Crystal & Symmetry & Method & Density of electronic states g(E) within roughly 0.4 eV on either side of the Fermi level [states/eV per atom] \\
\hline
VMoSi & P$\bar{6}$2m, #189 & PBEsol & 0.609 \\